Simulation summary

Crystal	Symmetry	System	Method	Remark	Surface energy [J/m2]
Tc3Fe2Si3	P63/mcm	(11-20) surface	DFT-r2SCAN	-	2.59
(110) ScHfSi2 surface	Amm2, #38	-	DFT-r2SCAN	-	1.51
(10-11) CaZn2F6 surface	P-31m, #162	-	DFT-r2SCAN	-	0.56
(11-20) Hf5Sn3 surface	P6_3/mcm, #193	-	DFT-r2SCAN	-	1.64
TiTa3Nb2	Cmmm	(151) surface	DFT-r2SCAN	-	2.49
MgFe2O4	P4122	(211) surface	r²SCAN+U	may be polar	1.62
(021) NiMnV4O12 surface	P-1, #2	-	r²SCAN+U	-	0.82
(112) Ag16Al15BSe8S24 surface	P1, #1	-	DFT-r2SCAN	-	0.50
(001) double perovskite Ca2AlTaO6 surface	-	-	DFT-r2SCAN	-	1.47
RbMo3Se3	P63/m	(21-30) surface	DFT-r2SCAN	-	0.24
(210) PaTiTc2 surface	Fm-3m, #225	-	DFT-r2SCAN	-	1.78
(111) CsWN2 surface	Fd-3m, #227	-	DFT-r2SCAN	-	0.50
(111) CuPt5S8 surface	F-43m, #216	-	DFT-PBEsol	-	0.69
(211) CsI3 surface	Pnma, #62	-	r²SCAN+rVV10	-	0.23
(010) ordered KTe0.5S1.5 surface	P2_1/c, #14	-	r²SCAN+rVV10	-	0.26
(10-17) SbSe2 surface	R-3m, #166	-	r²SCAN+D4	-	0.37